copper cobalt tin sulphide (space group #121), neutral Co on the Cu site, 32 atoms/cell | PBEsol (remark: doubtful: the moment doesn't fit the electron count, so bands are partly filled on this k-mesh) | M_tot per cell: 0.968 μ_B | maximum local spin moment: 1.632 μ_B